Q: What does r2SCAN+U+rVV10 give for TlMnSnBr$_{6}$ (P312)?
A: The abs(m$_{spin}$) on Mn (SOC) is 4.54 μ_B and the abs(m$_{spin}$) on Sn (SOC) is 0.22 μ_B.